Relaxed structures from a DFT study of Ga on Si's site at the Si core of the basal 90° Shockley partial in SiC (P63mc)

They can include metastable forms and reference structures, such as a clean host or a free molecule. Learned potentials proposed many of the starting structures, and made any amorphous part.

The defect in the dipole's cell (C448GaSi447, charge -1), relaxed in r2SCAN:
896
Lattice="19.5304 -20.1947 -1.4829 17.7455 20.1947 1.5496 0 0 12.3107" pbc="T T T"
C 7.012 -2.979 -0.084
Si 5.334 -2.253 -0.104
C 19.103 -17.97 -0.035
Si 20.899 -17.346 -0.035
C 20.984 -15.451 -0.011
C 15.689 -15.425 -0.013
Si 17.46 -14.804 -0.008
Si 22.775 -14.827 -0.004
C 17.499 -12.908 0.014
C 22.814 -12.921 0.022
Si 15.736 -12.276 0.015
Si 21.041 -12.286 0.021
Si 26.388 -12.313 0.046
C 10.428 -10.413 0.025
C 15.736 -10.395 0.034
C 21.052 -10.391 0.04
Si 13.962 -9.779 0.034
Si 19.272 -9.76 0.041
Si 24.619 -9.746 0.049
C 8.648 -7.95 0.006
Si 10.42 -7.357 0.038
C 31.818 -5.329 0.029
Si 6.935 -4.852 -0.032
Si 28.185 -4.567 0.038
C 33.742 -2.815 -0.006
C 28.18 -2.605 0.004
Si 31.968 -2.155 -0.02
C 26.399 -10.397 0.052
C 13.941 -7.899 0.053
C 19.25 -7.863 0.061
C 24.616 -7.83 0.064
C 29.974 -7.828 0.052
Si 15.696 -7.259 0.061
Si 21.023 -7.229 0.066
Si 26.401 -7.174 0.066
C 10.412 -5.507 0.063
C 15.644 -5.375 0.086
C 20.968 -5.338 0.087
C 26.386 -5.256 0.079
Si 12.139 -4.819 0.086
Si 17.392 -4.727 0.091
Si 22.739 -4.69 0.094
C 12.084 -2.933 0.133
C 17.277 -2.835 0.115
C 22.621 -2.798 0.122
Si 15.482 -2.219 0.125
Si 20.795 -2.186 0.118
Si 26.242 -2.065 0.126
C 20.573 -0.303 0.137
Si 18.77 0.323 0.128
Si 10.321 -2.407 0.157
C 15.254 -0.334 0.153
Si 13.427 0.279 0.199
Si 24.062 0.371 0.187
C 25.855 -0.211 0.281
C 9.897 -0.573 0.453
C 8.31 -0.558 1.1
C 4.439 -2.875 1.447
Si 7.891 -2.391 1.442
Si 2.714 -2.213 1.45
C 2.933 -0.318 1.411
C 29.664 -0.239 1.398
Si 4.759 0.293 1.364
Si 31.408 0.371 1.442
C 4.939 2.184 1.429
Si 6.777 2.768 1.438
Si 18.242 -17.334 1.507
C 23.657 -15.471 1.531
C 18.329 -15.441 1.528
Si 14.83 -14.779 1.529
Si 20.109 -14.813 1.532
Si 7.767 -7.35 1.538
C 7.78 -5.494 1.521
C 31.012 -2.777 1.533
Si 34.67 -2.186 1.526
Si 29.222 -2.049 1.513
C 34.883 -0.293 1.49
Si 36.682 0.332 1.5
C 31.584 2.27 1.502
Si 33.352 2.877 1.513
Si 28.169 3.034 1.525
C 6.82 4.677 1.494
Si 29.946 5.452 1.54
Si 10.429 10.439 1.544
C 15.801 12.308 1.53
C 21.1 12.284 1.534
Si 17.584 12.932 1.528
Si 22.871 12.887 1.535
Si 12.244 12.971 1.529
C 17.646 14.824 1.506
C 22.909 14.764 1.511
Si 14.1 15.484 1.504
Si 19.435 15.452 1.5
C 19.557 17.349 1.469
Si 17.811 17.995 1.47
C 14.857 -12.893 1.55
C 20.151 -12.913 1.555
C 25.488 -12.945 1.577
Si 13.09 -12.273 1.552
Si 18.382 -12.284 1.556
Si 23.712 -12.294 1.567
C 13.088 -10.404 1.569
C 18.388 -10.394 1.576
C 23.725 -10.389 1.583
Si 11.313 -9.807 1.567
Si 16.613 -9.765 1.577
Si 21.942 -9.754 1.583
Si 27.291 -9.745 1.594
C 11.302 -7.944 1.578
C 16.588 -7.874 1.597
C 21.928 -7.85 1.602
C 27.296 -7.819 1.601
Si 13.054 -7.298 1.593
Si 18.352 -7.242 1.603
Si 23.708 -7.207 1.606
Si 29.081 -7.168 1.59
C 13.019 -5.424 1.62
C 18.295 -5.355 1.625
C 23.666 -5.309 1.626
C 29.096 -5.24 1.579
Si 9.543 -4.917 1.603
Si 14.752 -4.752 1.63
Si 20.054 -4.713 1.63
Si 30.93 -4.666 1.564
Si 25.449 -4.64 1.627
C 10.51 2.085 1.649
C 21.247 2.23 1.644
C 26.43 2.395 1.636
Si 12.303 2.769 1.648
Si 17.701 2.837 1.64
Si 22.989 2.876 1.642
C 12.236 4.672 1.605
C 17.614 4.726 1.611
C 22.92 4.762 1.61
C 28.172 4.887 1.554
Si 8.626 5.288 1.561
Si 14.02 5.331 1.604
Si 19.38 5.365 1.607
Si 24.665 5.431 1.596
C 8.636 7.219 1.555
C 13.992 7.239 1.579
C 19.339 7.258 1.583
C 24.642 7.304 1.579
C 29.954 7.324 1.561
Si 12.204 7.865 1.57
Si 17.559 7.879 1.579
Si 22.869 7.894 1.579
Si 28.179 7.921 1.565
C 12.207 9.777 1.551
C 17.55 9.77 1.557
C 22.856 9.768 1.563
Si 15.776 10.407 1.551
Si 21.089 10.397 1.556
Si 26.397 10.38 1.566
C 9.558 -3.086 1.667
C 14.651 -2.859 1.662
C 19.933 -2.82 1.653
C 25.354 -2.742 1.662
Si 12.868 -2.26 1.682
Si 18.126 -2.201 1.655
Si 23.492 -2.153 1.663
C 17.918 -0.316 1.669
C 23.22 -0.277 1.712
Si 16.106 0.309 1.682
Si 21.422 0.339 1.678
C 15.937 2.202 1.65
C 12.576 -0.377 1.764
Si 10.705 0.186 1.893
Si 26.641 0.549 1.869
Si 7.492 0.207 2.747
Si 28.844 0.543 2.821
C 5.621 -0.359 2.874
C 19.105 -17.97 3.044
Si 20.9 -17.346 3.043
Si 6.935 -4.852 3.045
C 7.012 -2.979 2.993
Si 5.334 -2.253 2.974
C 32.256 -0.266 2.993
Si 2.073 0.321 2.958
Si 34.04 0.346 3.029
C 7.685 2.105 2.967
C 2.241 2.213 2.981
C 29.005 2.398 3.049
Si 4.055 2.826 2.976
Si 30.764 2.939 3.046
Si 5.929 5.333 3.034
C 14.978 14.838 3.046
C 20.29 14.808 3.044
Si 22.07 15.423 3.041
Si 16.779 15.465 3.041
C 16.899 17.362 3.015
C 20.984 -15.451 3.067
C 15.689 -15.425 3.065
Si 17.46 -14.803 3.07
Si 22.775 -14.827 3.074
C 17.499 -12.908 3.091
C 22.815 -12.921 3.1
Si 15.735 -12.278 3.093
Si 21.041 -12.286 3.098
Si 26.389 -12.313 3.124
C 10.429 -10.413 3.103
C 15.736 -10.396 3.112
C 21.052 -10.391 3.118
C 26.399 -10.396 3.13
Si 13.962 -9.78 3.112
Si 19.272 -9.76 3.119
Si 24.619 -9.746 3.127
C 8.648 -7.95 3.083
C 13.941 -7.9 3.13
C 19.25 -7.863 3.139
C 24.616 -7.831 3.142
C 29.974 -7.827 3.13
Si 10.42 -7.357 3.116
Si 15.696 -7.259 3.139
Si 21.023 -7.23 3.144
Si 26.4 -7.175 3.143
C 10.412 -5.507 3.14
C 31.816 -5.322 3.108
Si 28.182 -4.573 3.116
C 33.742 -2.815 3.073
C 28.171 -2.611 3.086
Si 31.971 -2.15 3.056
C 34.207 2.239 3.05
Si 9.544 2.693 3.139
C 9.527 4.627 3.119
C 14.935 4.71 3.149
C 25.543 4.835 3.137
C 30.811 4.818 3.075
Si 11.32 5.297 3.134
Si 16.709 5.353 3.145
Si 22.031 5.381 3.144
Si 27.298 5.473 3.096
C 11.31 7.22 3.111
C 16.671 7.251 3.121
C 21.995 7.268 3.122
C 27.292 7.335 3.105
Si 9.53 7.867 3.095
Si 14.885 7.872 3.115
Si 20.22 7.883 3.119
Si 25.518 7.914 3.114
C 9.537 9.788 3.084
C 14.883 9.771 3.094
C 20.207 9.768 3.098
C 25.51 9.776 3.107
Si 13.105 10.416 3.088
Si 18.438 10.403 3.092
Si 23.737 10.387 3.099
C 13.128 12.324 3.072
C 18.458 12.299 3.07
C 23.739 12.261 3.079
Si 14.92 12.944 3.066
Si 20.234 12.919 3.068
C 15.644 -5.375 3.164
C 20.968 -5.339 3.165
C 26.384 -5.257 3.157
Si 12.139 -4.819 3.163
Si 17.392 -4.727 3.168
Si 22.739 -4.691 3.17
C 12.084 -2.933 3.211
C 17.276 -2.835 3.192
C 22.62 -2.798 3.198
Si 10.321 -2.407 3.235
Si 15.482 -2.219 3.203
Si 20.795 -2.186 3.194
Si 26.229 -2.073 3.204
C 15.253 -0.334 3.23
C 20.574 -0.303 3.212
Si 18.77 0.323 3.205
C 13.244 2.171 3.2
C 18.604 2.215 3.182
C 23.865 2.261 3.188
Si 15.019 2.818 3.184
Si 20.357 2.851 3.178
Si 25.572 2.97 3.17
C 20.274 4.738 3.15
Si 13.427 0.279 3.276
Si 24.051 0.369 3.264
C 25.842 -0.219 3.365
C 9.897 -0.573 3.531
C 8.31 -0.558 4.178
C 29.623 -0.19 4.404
Si 4.76 0.293 4.441
C 4.439 -2.875 4.525
Si 7.891 -2.391 4.519
Si 2.715 -2.213 4.528
C 2.934 -0.318 4.488
Si 31.413 0.383 4.51
C 4.939 2.184 4.506
Si 6.777 2.768 4.515
C 19.557 17.349 4.547
Si 17.812 17.995 4.548
C 18.01 19.891 4.521
Si 18.243 -17.334 4.585
C 23.657 -15.471 4.608
C 18.328 -15.441 4.605
Si 14.83 -14.779 4.607
Si 20.108 -14.813 4.61
C 14.856 -12.894 4.628
C 20.151 -12.913 4.633
Si 13.09 -12.274 4.631
Si 18.381 -12.284 4.634
Si 23.712 -12.294 4.645
C 13.088 -10.405 4.647
Si 11.313 -9.806 4.645
Si 7.767 -7.35 4.616
C 7.78 -5.494 4.599
Si 30.925 -4.658 4.642
C 31.001 -2.759 4.61
Si 34.672 -2.185 4.604
Si 29.209 -2.045 4.582
C 34.889 -0.292 4.571
Si 36.686 0.332 4.58
C 31.586 2.275 4.58
Si 33.357 2.879 4.591
Si 28.166 3.021 4.605
C 6.82 4.677 4.572
C 28.176 4.872 4.622
Si 8.626 5.288 4.639
Si 29.946 5.449 4.618
C 8.636 7.219 4.633
C 29.953 7.322 4.638
Si 12.204 7.865 4.648
Si 28.178 7.922 4.643
C 12.207 9.776 4.629
C 17.55 9.77 4.635
C 22.856 9.768 4.64
Si 10.43 10.439 4.622
Si 15.776 10.407 4.629
Si 21.089 10.397 4.634
Si 26.397 10.381 4.644
C 15.801 12.308 4.609
C 21.1 12.284 4.612
Si 17.584 12.932 4.605
Si 22.871 12.887 4.613
Si 12.243 12.974 4.608
C 17.646 14.824 4.584
C 22.909 14.764 4.589
Si 14.101 15.485 4.582
Si 19.435 15.452 4.578
C 25.488 -12.945 4.655
C 18.388 -10.394 4.653
C 23.725 -10.389 4.661
Si 16.613 -9.765 4.655
Si 21.942 -9.754 4.661
Si 27.291 -9.745 4.672
C 11.302 -7.943 4.655
C 16.588 -7.875 4.675
C 21.928 -7.851 4.679
C 27.296 -7.819 4.679
Si 13.054 -7.298 4.671
Si 18.352 -7.243 4.681
Si 23.707 -7.208 4.684
Si 29.081 -7.168 4.668
C 13.019 -5.423 4.698
C 18.294 -5.355 4.703
C 23.665 -5.31 4.703
C 29.094 -5.238 4.657
Si 9.543 -4.917 4.68
Si 14.752 -4.752 4.707
Si 20.054 -4.713 4.708
Si 25.447 -4.643 4.706
C 9.558 -3.086 4.745
C 14.651 -2.859 4.739
C 19.932 -2.821 4.73
C 25.35 -2.746 4.74
Si 18.126 -2.201 4.732
Si 23.488 -2.155 4.741
C 17.917 -0.316 4.745
C 10.51 2.085 4.727
C 15.936 2.202 4.727
C 21.246 2.23 4.721
C 26.427 2.392 4.714
Si 12.303 2.769 4.726
Si 17.7 2.837 4.717
Si 22.987 2.876 4.72
C 12.236 4.672 4.682
C 17.613 4.726 4.688
C 22.919 4.762 4.687
Si 14.02 5.331 4.681
Si 19.379 5.365 4.684
Si 24.663 5.431 4.673
C 13.992 7.239 4.657
C 19.338 7.258 4.661
C 24.641 7.303 4.656
Si 17.559 7.879 4.656
Si 22.868 7.894 4.657
Si 12.868 -2.26 4.76
C 12.577 -0.377 4.842
C 23.214 -0.278 4.789
Si 16.105 0.309 4.759
Si 21.417 0.338 4.755
Si 10.705 0.186 4.97
Si 26.624 0.545 4.95
Si 7.492 0.207 5.825
Si 28.832 0.551 5.895
C 5.621 -0.359 5.952
Si 2.075 0.321 6.036
C 7.685 2.106 6.045
C 19.105 -17.97 6.121
Si 20.9 -17.346 6.12
C 20.984 -15.451 6.144
C 15.688 -15.425 6.143
Si 17.46 -14.803 6.148
Si 6.935 -4.852 6.123
C 7.012 -2.979 6.071
C 33.739 -2.812 6.149
Si 5.334 -2.253 6.051
Si 31.967 -2.147 6.137
C 32.241 -0.263 6.063
Si 34.037 0.347 6.104
C 2.242 2.213 6.059
C 34.206 2.239 6.128
C 29.004 2.399 6.126
Si 4.055 2.826 6.054
Si 30.763 2.941 6.127
Si 5.93 5.333 6.112
C 13.128 12.326 6.149
C 18.458 12.299 6.148
Si 14.92 12.945 6.144
Si 20.234 12.919 6.146
C 14.978 14.839 6.124
C 20.29 14.807 6.122
Si 22.071 15.422 6.119
Si 16.779 15.465 6.119
C 16.899 17.362 6.093
Si 22.775 -14.827 6.151
C 17.499 -12.908 6.169
C 22.815 -12.921 6.178
Si 15.734 -12.278 6.171
Si 21.041 -12.286 6.176
Si 26.389 -12.313 6.201
C 10.429 -10.413 6.18
C 15.736 -10.397 6.189
C 21.052 -10.391 6.195
C 26.399 -10.396 6.207
Si 13.962 -9.78 6.19
Si 19.272 -9.76 6.197
Si 24.619 -9.746 6.205
C 8.648 -7.95 6.161
C 13.941 -7.9 6.208
C 19.25 -7.863 6.216
C 24.615 -7.831 6.22
C 29.974 -7.826 6.208
Si 10.42 -7.357 6.194
Si 15.696 -7.259 6.217
Si 21.022 -7.23 6.221
Si 26.4 -7.175 6.221
C 10.412 -5.507 6.218
C 15.644 -5.375 6.241
C 20.967 -5.339 6.242
C 26.384 -5.257 6.234
C 31.814 -5.317 6.184
Si 12.139 -4.819 6.241
Si 17.392 -4.727 6.246
Si 22.738 -4.692 6.248
Si 28.181 -4.571 6.193
C 28.169 -2.602 6.159
Si 9.544 2.693 6.217
C 9.527 4.626 6.196
C 14.935 4.71 6.227
C 20.273 4.738 6.227
C 25.543 4.833 6.213
C 30.81 4.817 6.153
Si 11.32 5.297 6.211
Si 16.71 5.353 6.222
Si 22.029 5.382 6.222
Si 27.3 5.464 6.172
C 11.31 7.22 6.189
C 16.671 7.251 6.198
C 21.994 7.269 6.199
C 27.293 7.328 6.18
Si 9.53 7.867 6.173
Si 14.885 7.872 6.193
Si 20.219 7.883 6.196
Si 25.519 7.912 6.191
C 9.537 9.788 6.161
C 14.882 9.771 6.171
C 20.207 9.768 6.176
C 25.511 9.775 6.184
Si 13.105 10.416 6.166
Si 18.438 10.403 6.17
Si 23.738 10.386 6.176
C 23.739 12.26 6.157
C 12.084 -2.933 6.289
C 17.277 -2.835 6.27
C 22.617 -2.799 6.275
Si 10.321 -2.407 6.312
Si 15.482 -2.219 6.28
Si 20.792 -2.186 6.271
Si 26.223 -2.073 6.283
C 15.254 -0.333 6.308
C 20.568 -0.303 6.288
Si 18.767 0.323 6.281
Si 24.042 0.369 6.343
C 13.244 2.171 6.277
C 18.602 2.215 6.259
C 23.863 2.261 6.265
Si 15.019 2.818 6.261
Si 20.355 2.851 6.255
Si 25.569 2.968 6.251
C 25.832 -0.22 6.442
Si 13.427 0.279 6.354
C 9.897 -0.573 6.608
C 8.31 -0.558 7.255
C 29.611 -0.188 7.458
Si 4.76 0.293 7.52
C 4.439 -2.875 7.603
Si 7.891 -2.391 7.597
Si 2.715 -2.213 7.605
C 2.934 -0.318 7.566
C 34.891 -0.292 7.643
Si 31.406 0.383 7.589
C 4.939 2.184 7.584
Si 6.777 2.768 7.593
C 6.82 4.677 7.649
C 19.558 17.349 7.624
Si 17.813 17.996 7.625
C 18.014 19.891 7.599
Si 18.242 -17.334 7.663
C 23.657 -15.471 7.686
C 18.329 -15.441 7.683
Si 14.828 -14.781 7.686
Si 20.108 -14.813 7.687
C 14.856 -12.895 7.706
C 20.151 -12.913 7.71
C 25.488 -12.945 7.732
Si 13.09 -12.274 7.708
Si 18.382 -12.284 7.712
Si 23.712 -12.294 7.722
C 13.088 -10.405 7.724
C 18.388 -10.394 7.731
C 23.725 -10.389 7.739
Si 11.313 -9.807 7.722
Si 16.613 -9.765 7.732
Si 21.942 -9.754 7.739
Si 27.291 -9.745 7.75
C 11.302 -7.944 7.733
Si 7.767 -7.35 7.694
Si 13.054 -7.298 7.749
Si 29.08 -7.168 7.745
C 7.78 -5.494 7.677
C 29.093 -5.237 7.733
Si 30.924 -4.656 7.721
C 30.999 -2.757 7.689
Si 34.672 -2.185 7.682
Si 29.205 -2.041 7.661
Si 36.687 0.332 7.655
C 31.583 2.275 7.658
Si 33.355 2.879 7.67
Si 28.164 3.014 7.692
C 28.175 4.868 7.7
Si 8.626 5.288 7.717
Si 24.662 5.432 7.75
Si 29.945 5.447 7.698
C 8.636 7.219 7.711
C 13.992 7.239 7.734
C 19.338 7.258 7.739
C 24.64 7.304 7.732
C 29.952 7.32 7.716
Si 12.204 7.865 7.725
Si 17.559 7.879 7.734
Si 22.868 7.895 7.734
Si 28.178 7.921 7.719
C 12.206 9.777 7.707
C 17.55 9.77 7.713
C 22.855 9.768 7.718
Si 10.43 10.44 7.7
Si 15.777 10.407 7.707
Si 21.089 10.397 7.711
Si 26.397 10.38 7.722
C 15.801 12.308 7.686
C 21.1 12.284 7.689
Si 17.585 12.932 7.683
Si 22.871 12.887 7.69
Si 12.242 12.976 7.685
C 17.646 14.824 7.661
C 22.909 14.764 7.666
Si 14.1 15.486 7.659
Si 19.436 15.452 7.656
C 16.588 -7.874 7.752
C 21.927 -7.851 7.757
C 27.296 -7.819 7.756
Si 18.352 -7.242 7.758
Si 23.707 -7.208 7.762
C 13.019 -5.424 7.776
C 18.295 -5.355 7.781
C 23.664 -5.311 7.781
Si 9.543 -4.917 7.758
Si 14.752 -4.752 7.785
Si 20.054 -4.713 7.786
Si 25.445 -4.644 7.784
C 9.558 -3.086 7.822
C 14.651 -2.859 7.817
C 19.933 -2.82 7.809
C 25.346 -2.748 7.816
Si 12.868 -2.26 7.838
Si 18.126 -2.201 7.81
Si 23.484 -2.154 7.818
C 17.918 -0.316 7.824
Si 16.106 0.309 7.838
Si 21.411 0.338 7.83
C 10.51 2.085 7.804
C 15.937 2.202 7.806
C 21.243 2.23 7.798
C 26.425 2.388 7.791
Si 12.304 2.769 7.803
Si 17.701 2.837 7.795
Si 22.984 2.877 7.797
C 12.237 4.672 7.76
C 17.614 4.726 7.766
C 22.917 4.763 7.763
Si 14.021 5.331 7.759
Si 19.379 5.365 7.762
C 12.577 -0.377 7.92
C 23.2 -0.279 7.862
Si 10.705 0.186 8.048
Si 26.615 0.537 8.029
Si 7.492 0.207 8.903
C 5.621 -0.359 9.03
Si 28.827 0.53 8.989
C 7.012 -2.979 9.149
Si 5.334 -2.253 9.129
C 32.259 -0.262 9.129
Si 2.073 0.321 9.114
C 7.685 2.105 9.123
C 2.242 2.213 9.137
Si 4.055 2.826 9.131
C 19.104 -17.97 9.199
Si 20.899 -17.346 9.198
C 20.984 -15.451 9.222
C 15.689 -15.426 9.22
Si 17.459 -14.804 9.225
Si 22.775 -14.827 9.229
C 17.499 -12.908 9.246
Si 15.735 -12.277 9.248
C 8.648 -7.95 9.239
Si 6.935 -4.852 9.201
C 33.741 -2.813 9.225
C 28.162 -2.611 9.232
Si 31.968 -2.145 9.217
Si 34.041 0.348 9.176
C 34.207 2.24 9.205
C 29 2.388 9.209
Si 30.758 2.935 9.209
C 30.809 4.814 9.231
Si 5.929 5.333 9.189
Si 27.298 5.469 9.248
C 9.537 9.788 9.239
C 14.882 9.771 9.249
Si 13.105 10.416 9.242
Si 18.438 10.403 9.248
C 13.128 12.326 9.225
C 18.458 12.299 9.226
C 23.739 12.26 9.235
Si 14.92 12.945 9.221
Si 20.234 12.918 9.224
C 14.978 14.839 9.201
C 20.29 14.807 9.2
Si 22.071 15.422 9.196
Si 16.779 15.465 9.196
C 16.9 17.362 9.169
C 22.814 -12.921 9.255
Si 21.041 -12.287 9.254
Si 26.388 -12.313 9.279
C 10.428 -10.414 9.258
C 15.736 -10.395 9.266
C 21.052 -10.391 9.273
C 26.399 -10.396 9.285
Si 13.962 -9.779 9.267
Si 19.272 -9.76 9.274
Si 24.619 -9.746 9.282
C 13.941 -7.899 9.285
C 19.25 -7.863 9.294
C 24.615 -7.831 9.297
C 29.974 -7.827 9.285
Si 10.42 -7.357 9.271
Si 15.696 -7.259 9.294
Si 21.023 -7.229 9.299
Si 26.399 -7.175 9.299
C 10.412 -5.507 9.295
C 15.644 -5.374 9.319
C 20.968 -5.338 9.32
C 26.382 -5.259 9.312
C 31.816 -5.322 9.259
Si 12.139 -4.819 9.318
Si 17.392 -4.727 9.324
Si 22.739 -4.69 9.327
Si 28.178 -4.572 9.269
C 17.277 -2.834 9.348
C 18.603 2.215 9.338
C 23.858 2.262 9.338
Si 9.544 2.693 9.295
Si 15.019 2.818 9.339
Si 20.357 2.851 9.334
Si 25.564 2.974 9.328
C 9.527 4.626 9.274
C 14.935 4.71 9.304
C 20.274 4.738 9.306
C 25.54 4.838 9.286
Si 11.32 5.297 9.289
Si 16.71 5.353 9.3
Si 22.031 5.381 9.3
C 11.31 7.22 9.266
C 16.671 7.251 9.276
C 21.995 7.268 9.277
C 27.292 7.332 9.254
Si 9.53 7.867 9.25
Si 14.885 7.872 9.27
Si 20.22 7.883 9.274
Si 25.519 7.913 9.268
C 20.207 9.768 9.254
C 25.51 9.776 9.261
Si 23.737 10.386 9.254
C 12.084 -2.933 9.366
C 22.62 -2.798 9.356
Si 10.321 -2.407 9.39
Si 15.482 -2.219 9.358
Si 20.794 -2.185 9.351
Si 26.221 -2.071 9.357
C 15.254 -0.333 9.386
C 20.573 -0.302 9.369
Si 13.427 0.279 9.432
Si 18.769 0.323 9.361
Si 24.03 0.368 9.411
C 13.245 2.171 9.355
C 25.795 -0.227 9.496
C 9.897 -0.573 9.686
C 8.31 -0.558 10.333
C 29.681 -0.266 10.446
C 2.933 -0.318 10.644
Si 4.759 0.293 10.597
Si 18.24 -17.335 10.74
C 4.439 -2.875 10.68
Si 7.891 -2.391 10.675
Si 2.714 -2.213 10.683
Si 29.225 -2.048 10.719
C 34.883 -0.292 10.724
Si 36.682 0.332 10.734
Si 31.401 0.37 10.654
C 4.939 2.184 10.662
C 31.582 2.268 10.736
Si 6.777 2.768 10.671
Si 33.35 2.876 10.747
C 6.82 4.677 10.727
C 17.646 14.824 10.739
C 22.909 14.764 10.744
Si 14.1 15.486 10.736
Si 19.435 15.452 10.733
C 19.557 17.349 10.702
Si 17.812 17.995 10.703
C 18.01 19.891 10.677
C 23.657 -15.471 10.764
C 18.328 -15.442 10.76
Si 14.832 -14.775 10.762
Si 20.108 -14.813 10.765
C 14.859 -12.89 10.784
C 20.151 -12.913 10.788
C 25.488 -12.945 10.81
Si 13.091 -12.273 10.785
Si 18.382 -12.284 10.789
Si 23.712 -12.294 10.8
C 13.088 -10.404 10.802
C 18.388 -10.394 10.809
C 23.725 -10.389 10.817
Si 11.313 -9.807 10.8
Si 16.613 -9.765 10.81
Si 21.942 -9.754 10.816
Si 27.291 -9.745 10.827
C 11.302 -7.944 10.811
C 16.588 -7.874 10.83
C 21.928 -7.85 10.835
C 27.296 -7.819 10.834
Si 7.767 -7.35 10.771
Si 13.054 -7.298 10.826
Si 18.352 -7.242 10.836
Si 23.708 -7.207 10.84
Si 29.08 -7.168 10.823
C 7.78 -5.494 10.754
C 29.095 -5.239 10.81
Si 9.543 -4.917 10.836
Si 30.93 -4.666 10.799
C 31.014 -2.78 10.767
Si 34.67 -2.186 10.758
Si 28.16 3.02 10.775
C 12.237 4.672 10.838
C 17.614 4.726 10.844
C 22.92 4.762 10.843
C 28.171 4.88 10.77
Si 8.626 5.288 10.794
Si 14.021 5.331 10.837
Si 19.38 5.365 10.84
Si 24.665 5.43 10.829
Si 29.944 5.448 10.777
C 8.636 7.219 10.788
C 13.992 7.239 10.812
C 19.339 7.258 10.816
C 24.642 7.303 10.811
C 29.953 7.323 10.794
Si 12.204 7.865 10.803
Si 17.559 7.879 10.812
Si 22.869 7.894 10.812
Si 28.178 7.92 10.796
C 12.207 9.777 10.784
C 17.551 9.77 10.79
C 22.856 9.767 10.796
Si 10.43 10.44 10.777
Si 15.776 10.407 10.784
Si 21.089 10.397 10.789
Si 26.397 10.38 10.799
C 15.801 12.308 10.763
C 21.1 12.284 10.767
Si 17.584 12.932 10.761
Si 22.871 12.887 10.768
Si 12.243 12.974 10.761
C 13.019 -5.424 10.853
C 18.295 -5.355 10.858
C 23.666 -5.309 10.859
Si 14.752 -4.752 10.863
Si 20.054 -4.712 10.864
Si 25.448 -4.641 10.863
C 9.558 -3.087 10.9
C 14.651 -2.859 10.895
C 19.933 -2.82 10.887
C 25.353 -2.744 10.899
Si 12.868 -2.26 10.915
Si 18.126 -2.201 10.888
Si 23.491 -2.152 10.899
C 17.918 -0.316 10.902
C 23.215 -0.276 10.949
Si 16.106 0.309 10.915
Si 21.419 0.338 10.913
C 10.51 2.085 10.882
C 15.937 2.202 10.883
C 21.246 2.23 10.878
C 26.413 2.403 10.86
Si 12.304 2.769 10.881
Si 17.701 2.837 10.873
Si 22.988 2.875 10.876
C 12.577 -0.377 10.998
Si 26.614 0.541 11.042
Si 10.705 0.186 11.126
Si 7.492 0.207 11.98
Ga 28.82 0.515 12.042
C 5.621 -0.359 12.107
C 32.235 -0.269 12.216
Si 2.073 0.321 12.191
C 7.685 2.105 12.2
C 2.241 2.213 12.214
Si 4.054 2.826 12.209
C 16.899 17.362 12.247
Si 34.028 0.345 12.257
C 34.204 2.237 12.283
C 28.998 2.479 12.293
Si 30.751 2.943 12.282
C 30.819 4.827 12.308
Si 5.929 5.333 12.267
Si 27.302 5.467 12.326
C 11.31 7.22 12.344
C 27.293 7.332 12.335
Si 9.53 7.867 12.328
Si 14.885 7.872 12.348
Si 25.52 7.913 12.346
C 9.537 9.788 12.316
C 14.883 9.771 12.327
C 20.207 9.767 12.331
C 25.51 9.775 12.339
Si 13.105 10.416 12.32
Si 18.438 10.403 12.325
Si 23.738 10.386 12.332
C 13.128 12.325 12.303
C 18.458 12.299 12.303
C 23.739 12.26 12.312
Si 14.92 12.944 12.299
Si 20.234 12.918 12.301
C 14.978 14.838 12.278
C 20.29 14.807 12.277
Si 22.07 15.423 12.274
Si 16.779 15.465 12.273
C 13.245 2.171 12.433
C 18.604 2.215 12.416
C 23.864 2.261 12.421
Si 9.544 2.693 12.372
Si 15.019 2.818 12.417
Si 20.358 2.851 12.411
Si 25.571 2.968 12.401
C 9.527 4.627 12.352
C 14.935 4.71 12.382
C 20.275 4.738 12.383
C 25.544 4.835 12.37
Si 11.32 5.297 12.367
Si 16.71 5.353 12.378
Si 22.032 5.381 12.378
C 16.671 7.251 12.354
C 21.995 7.268 12.355
Si 20.22 7.883 12.352
C 18.01 19.891 13.754
